Computed values

r2SCAN predicts that CaAg₂Ge₂ [I4/mmm, tetragonal] has a maximum zone-center phonon frequency without the nonanalytic correction of 262 cm⁻¹.

r2SCAN gives HfTaB₂ [Amm2, orthorhombic] a maximum zone-center phonon frequency without the nonanalytic correction of 656 cm⁻¹.

r2SCAN gives ZrNbGa [I4/mmm] a maximum zone-center phonon frequency without the nonanalytic correction of 259 cm⁻¹.